omega-phase Ti by r²SCAN (remark: doubtful: it includes the strain energy of another functional's geometry) -> energy relative to the bcc structure -157.0 meV/atom
rhombohedral Ni6V2Nb5 (R-3m) by GGA-PBE -> net magnetic moment 0.00 μB per atom
Ga3Tl3Se4Te2, isolated sheet by GGA-PBE (remark: doubtful) -> electron affinity 4.97 eV
tetragonal BiMnNa (P4/nmm), ε_biax = -0.75% in the (110) plane by PET-OMat-S (machine-learned potential) -> volume 27.0 Å³ per atom
tetragonal NbTaK2O6 (P4mm) by optB88-vdW -> computed smallest direct gap 2.335 eV
cubic NbKO3 by HSE06@PBE -> computed smallest direct gap 4.026 eV
hexagonal HfSiC2 (P63mc), under an applied pressure of 7.5 GPa by GGA-PBEsol (remark: doubtful) -> mean electronic relative permittivity 13.19, long-wavelength refractive index (mean over directions) 3.632
orthorhombic Zr2AlAgO6 (Pmm2), under an applied pressure of 5 GPa by MACE-MPA-0 (machine-learned potential) -> volume 13.2 Å³ per atom
orthorhombic Pb2SnS3 (Immm), ε_biax = +1.5% in the (001) plane by GGA-PBEsol -> energy relative to the unstrained cell 3.669 meV/atom, mean in-plane stress, positive in tension 1.539 GPa
rhombohedral ZrCrCN (R3m), ε_biax = -1% in the (0001) plane by GGA-PBEsol (remark: not the ground state) -> lattice constant a 3.111 Å, lattice constant c 14.69 Å, density 6.847 g/cm³, mean distance to the nearest neighbour 2.124 Å, shortest distance from C to its first shell of neighbours 2.063 Å, longest distance from C to its first shell of neighbours 2.274 Å
monoclinic NiCoFe (P2/m), uniaxial strain ε = -1.6% along [001] by GGA-PBE -> volume 11.1 Å³ per atom
YLaTe6, isolated sheet, isotropic in-plane strain of +1.5% by GGA-PBEsol -> energy relative to the unstrained cell 6.104 meV/atom, mean in-plane stress, positive in tension 2.653 N/m
MoWSe4, isolated sheet, isotropic in-plane strain of +3% by HSE03 -> computed smallest direct gap 1.619 eV
trigonal InBP2 (P3m1) by PET-OMat-S (machine-learned potential) -> lowest optical phonon at the zone centre (negative if imaginary) 97.98 cm⁻¹
trigonal SnPb2I6 (P-3m1) by r²SCAN+rVV10 -> hole mass (harmonic mean over directions) 3.117 m_e, shear modulus (Hill average) 7.25 GPa, Young's modulus (Hill average) 18.64 GPa, elastic constant C11 29.06 GPa, elastic constant C12 9.24 GPa
rhombohedral Lu2YAlO6 (R32) by MACE-MPA-0 (machine-learned potential) -> volume 13.6 Å³ per atom